## Sr3Rh4Zn2 (C2/m)
DFT-r2SCAN results
bulk elastic modulus: 75 GPa

## LaPd$_{5}$Al$_{2}$ (I4/mmm, tetragonal)
DFT-r2SCAN results
bulk elastic modulus: 131 GPa

## TiRhPtZn (I$\bar{4}$m2, tetragonal)
DFT-r2SCAN results
bulk elastic modulus: 212 GPa

## Ni(NH3)2Cl2 (C2/m)
r2SCAN+U+rVV10 results
bulk elastic modulus: 27 GPa

## AuGe12Si16P3 (P1)
DFT-r2SCAN results
bulk elastic modulus: 85 GPa

## C$_{8}$H$_{24}$Br$_{3}$N$_{4}$O$_{4}$Pd (C2, monoclinic)
r2SCAN+rVV10 results
bulk elastic modulus: 21 GPa

## La$_{2}$IrAgAu (P4/nmm, tetragonal)
DFT-r2SCAN results
bulk elastic modulus: 73 GPa

## CaCu$_{2}$SiS$_{4}$ (I$\bar{4}$2m, tetragonal)
DFT-r2SCAN results
bulk elastic modulus: 67 GPa

## Sc$_{4}$Ti$_{3}$O$_{12}$ (P1, triclinic)
DFT-r2SCAN results
bulk elastic modulus: 181 GPa

## LaPdGa$_{2}$ (Cmmm, orthorhombic)
DFT-r2SCAN results
bulk elastic modulus: 90 GPa

## Sr$_{6}$IrCu (C2/m, monoclinic)
r2SCAN+rVV10 results
bulk elastic modulus: 17 GPa

## Ti2Nb4Ga3C3 (C2/c)
DFT-r2SCAN results
bulk elastic modulus: 177 GPa

## GeTeSe (P2$_{1}$/m, monoclinic)
r2SCAN+rVV10 results
bulk elastic modulus: 26 GPa

## Y$_{5}$Pd$_{4}$Si$_{6}$ (Immm, orthorhombic)
DFT-r2SCAN results
bulk elastic modulus: 117 GPa

## Sr$_{3}$Cu$_{2}$O$_{6}$ (I4/mmm, tetragonal)
DFT-r2SCAN results
bulk elastic modulus: 118 GPa

## Rb$_{2}$ZrAs$_{2}$S$_{6}$ (P$\bar{3}$, trigonal)
r2SCAN+rVV10 results
bulk elastic modulus: 35 GPa

## Nb$_{7}$Ni$_{6}$ mu phase
DFT-r2SCAN results
bulk elastic modulus: 208 GPa

## HfCuGa (P6$_{3}$mc, hexagonal)
DFT-r2SCAN results
bulk elastic modulus: 137 GPa

## MoCrC (P2$_{1}$/c, monoclinic)
DFT-r2SCAN results
bulk elastic modulus: 208 GPa

## Y$_{4}$Bi$_{2}$AsS (P2/m, monoclinic)
r2SCAN+rVV10 results
bulk elastic modulus: 73 GPa

## Ba$_{2}$Pd$_{6}$GaSn (C2/m, monoclinic)
DFT-r2SCAN results
bulk elastic modulus: 73 GPa

## CoTaTe4 (Pmn21)
r2SCAN+rVV10 results
bulk elastic modulus: 37 GPa

## Ca4In2N (I41/amd)
DFT-r2SCAN results
bulk elastic modulus: 48 GPa

## IrPtSn$_{2}$ (Pmma, orthorhombic)
DFT-r2SCAN results
bulk elastic modulus: 158 GPa